1. hydrogen impurity at the CSL Σ9 (221)[1-10] symmetric tilt boundary in fcc iridium, lowest-energy interstitial site, one solute atom per 0.89 nm²: r²SCAN (remark: this method missed its lab check) segregation energy from an interstitial site in bulk Ir (negative if bound) -0.88 eV